{"formula": "Ge", "case": "substitutional iodine impurity (I_Ge)", "xc": "hybrid DFT (HSE06)", "shortest I–Ge separation, defect charge -1 [Å]": 2.70, "displacement of I from the lattice site in charge state -1 [Å]": 1.03}